Computed values

* trigonal Ta3NbZn8 in #156: r2SCAN meta-GGA n(Ta 5d) per atom summed over filled states 4.6, band center ε_5d − E_F of occupied Ta states -1.47 eV, n(Nb 4d) per atom summed over filled states 4.8, band center ε_4d − E_F of occupied Nb states -1.43 eV, n(Zn 3d) per atom summed over filled states 9.9, band center ε_3d − E_F of occupied Zn states -7.35 eV
* monoclinic ScZr4N in #15: r2SCAN meta-GGA CIE L* 79, a* value -1, CIELAB b* 3, metric chroma C*_ab 3